Computed values

ordered Hf$_{0.5}$Zr$_{0.5}$B$_{2}$ in P6/mmm, titanium-on-zirconium substitution, substituted fraction x = 1/4 by DFT-HSE06 → density of states within about 0.4 eV of the Fermi level 0.086 states/eV per atom
Ge4Sb2Te5Se in Pm by DFT-r2SCAN → density of states within about 0.4 eV of the Fermi level 0.236 states/eV per atom
Ni$_{2}$Co$_{7}$Hf$_{3}$ in C2/m, neutral hafnium-site vacancy (20-fold site), 36 atoms per supercell by DFT-r2SCAN → density of states within about 0.4 eV of the Fermi level 0.937 states/eV per atom, spin polarisation near the Fermi level -49.30 %, net spin moment of the cell 26.83 μB, largest spin moment on one atom 1.603 μB
Al$_{3}$Mn$_{8}$Hf in P3m1, neutral aluminum-site vacancy (next to 4 Al and 12 Mn), 36 atoms per supercell by mBEEF → density of states within about 0.4 eV of the Fermi level 1.133 states/eV per atom, spin polarisation near the Fermi level -28.13 %, net spin moment of the cell 71.15 μB, largest spin moment on one atom 3.383 μB
delta-MoN in P63mc, Fe substituting for Mo (site 1 of 2), 1 in 16 by BLYP → density of states within about 0.4 eV of the Fermi level 0.426 states/eV per atom, spin polarisation near the Fermi level 1.42 %, net spin moment of the cell 1.895 μB, largest spin moment on one atom 2.376 μB
Zn$_{4}$Cu$_{3}$Ti in P4/mmm, palladium-on-copper substitution (site 3 of 3), substituted fraction x = 1/12 by DFT-r2SCAN → density of states within about 0.4 eV of the Fermi level 0.502 states/eV per atom
Zn$_{2}$AuRu in P4/mmm by DFT-PBEsol → density of states within about 0.4 eV of the Fermi level 0.420 states/eV per atom
V2GaC in P63/mmc, Au substituting for V, 1 in 16 by rev-vdW-DF2 → density of states within about 0.4 eV of the Fermi level 0.625 states/eV per atom
CaLa3Te4 in Cmmm by optB88-vdW → density of states within about 0.4 eV of the Fermi level 0.530 states/eV per atom
SnZn$_{2}$AuSr in I4mm by rev-vdW-DF2 → density of states within about 0.4 eV of the Fermi level 0.378 states/eV per atom
ZnPt$_{2}$CaSi in P4/nmm, neutral zinc-site vacancy, 30 atoms per supercell by DFT-r2SCAN → density of states within about 0.4 eV of the Fermi level 0.426 states/eV per atom
Al$_{10}$Cu$_{2}$Pt$_{3}$ in C2/m, neutral platinum-on-aluminum antisite defect (site 1 of 5), 45 atoms per supercell by DFT-HSE06 → density of states within about 0.4 eV of the Fermi level 0.317 states/eV per atom
FeNb$_{3}$Zr$_{2}$ in R$\bar{3}$m, molybdenum-on-iron substitution, substituted fraction x = 1/4 by DFT-r2SCAN → density of states within about 0.4 eV of the Fermi level 0.943 states/eV per atom
MoTaSiC$_{3}$ in P3m1, nitrogen-on-carbon substitution (next to 3 Mo and 1 Ta), substituted fraction x = 1/12 by DFT-HSE06 (remark: doubtful: the average over energy may be far from the value at the Fermi level itself, and can even change the other way) → density of states within about 0.4 eV of the Fermi level 0.271 states/eV per atom
Sn$_{3}$Si$_{4}$C$_{3}$ in P1 by DFT (LDA) → density of states within about 0.4 eV of the Fermi level 0.203 states/eV per atom
Pd$_{6}$Y$_{2}$Sb$_{3}$ in P$\bar{6}$2m by DFT-r2SCAN → density of states within about 0.4 eV of the Fermi level 0.410 states/eV per atom